Computed values

crystal & case & functional & remark & result \\
\hline
amorphous 3:2:1 indium-gallium-zinc oxide & O atom (bonded to 1 In and 2 Ga; 3.09 Å from the defect) at interstitial H (charge +1; as a hydroxyl; nearest metals Ga at 2.4 Å, Zn at 2.7 Å, In at 2.7 Å, Ga at 2.8 Å and In at 3.2 Å) & r2SCAN & such values missed their lab check; a learned potential made the glass & quadrupole coupling C_Q of ¹⁷O 5.46 MHz; field-gradient asymmetry η 0.38 \\
amorphous Ga-Zn oxide (Ga:Zn = 5:1) & O atom (bonded to 2 Ga and 1 Zn; 3.23 Å from the defect) at an O vacancy holding two H (charge +2; as one H on metal and a hydroxyl; the missing O was bonded to 3 Ga; nearest metals Ga at 1.8 Å, Ga at 2.0 Å, Ga at 2.2 Å, Ga at 3.1 Å and Zn at 3.6 Å) & LAK on r2SCAN geometries & such values missed their lab check; a learned potential made the glass & quadrupole coupling C_Q of ¹⁷O 3.94 MHz \\
amorphous Ga-Zn oxide (Ga:Zn = 2:1) & O atom (bonded to 2 Ga and 2 Zn at 1.90 to 2.14 Å), defect-free, quenched sample 6 & r2SCAN with semicore states & such values missed their lab check; a learned potential made the glass & quadrupole coupling C_Q of ¹⁷O -2.41 MHz \\
amorphous 2:3:1 indium-gallium-zinc oxide & O atom (bonded to 1 In, 1 Ga and 2 Zn; 1.61 Å from the defect) at interstitial H (charge +1; as a hydroxyl; nearest metals Zn at 2.3 Å, Zn at 2.4 Å, Ga at 2.4 Å, Ga at 2.5 Å and In at 3.0 Å) & LAK on r2SCAN geometries & such values missed their lab check; a learned potential made the glass & quadrupole coupling C_Q of ¹⁷O 2.31 MHz \\
amorphous In-Zn oxide (In:Zn = 1:3) & O atom (bonded to 3 In and 1 Zn; 3.75 Å from the defect) at an O vacancy with one H 2.4 Å away (charge -1; as H on metal; the missing O was bonded to 1 In and 3 Zn; the metals nearest to the vacant site are In at 1.7 Å, Zn at 1.8 Å, Zn at 2.0 Å, Zn at 2.3 Å and In at 3.3 Å) & LAK on r2SCAN geometries & such values missed their lab check; a learned potential made the glass; it may ionize in a larger cell; metals trap two of the electrons, and in HSE06 such forms are almost never as stable as charge +1 & quadrupole coupling C_Q of ¹⁷O -2.02 MHz \\
In-Ga-O in the amorphous phase (In:Ga at. ratio 1:2) & O atom (bonded to 2 In and 1 Ga; 2.79 Å from the defect) at interstitial H (charge -1; as H on metal; nearest metals Ga at 1.6 Å, In at 1.9 Å, Ga at 2.9 Å, Ga at 3.3 Å and In at 3.6 Å) & r2SCAN & such values missed their lab check; a learned potential made the glass; usually not the lowest form at this charge & quadrupole coupling C_Q of ¹⁷O 6.13 MHz; field-gradient asymmetry η 0.38 \\
In-Ga-O in the amorphous phase (In:Ga at. ratio 1:5) & O atom (bonded to 1 In and 2 Ga; 3.69 Å from the defect) at interstitial H (charge -1; as a hydroxyl; nearest metals Ga at 2.3 Å, Ga at 2.8 Å, Ga at 2.8 Å, Ga at 2.8 Å and Ga at 3.2 Å) & r2SCAN & such values missed their lab check; a learned potential made the glass; the structure isn't a minimum in HSE06; metals trap two of the electrons, and in HSE06 such forms are almost never as stable as charge +1 & quadrupole coupling C_Q of ¹⁷O 4.78 MHz; field-gradient asymmetry η 0.36 \\
In-Zn-O in the amorphous phase (In:Zn at. ratio 5:1) & O atom (bonded to 3 In and 1 Zn; 3.27 Å from the defect) at an O vacancy (charge +2; the missing O was bonded to 4 In; nearest metals In at 2.3 Å, In at 2.7 Å, In at 2.7 Å, In at 2.8 Å and In at 3.4 Å) & r2SCAN & such values missed their lab check; a learned potential made the glass & quadrupole coupling C_Q of ¹⁷O -2.76 MHz; field-gradient asymmetry η 0.84 \\